DFT results

[r2SCAN meta-GGA] CuCdBeGaTe4 in I-4: net magnetic moment = 0.0 μB/atom